Simulation summary

InGeSb2 (R-3m)
functional: r2SCAN
a-axis length: 4.147 Å
cell length c: 21.05 Å
density ρ: 6.848 g cm⁻³
average nearest-neighbour interatomic distance: 2.932 Å

orthorhombic Be2PN3 (Cmc2_1), at 5 GPa
functional: HSE06+BSE
n_BSE(589 nm): 2.147

monoclinic NbPtS3Se (Pm)
functional: HSE06+D3(BJ)
atomic volume: 18.0 Å³ per atom

monoclinic ordered Hg0.75Zn0.25Te (Pm)
functional: Stillinger-Weber (force field)
atomic volume: 32.3 Å³ per atom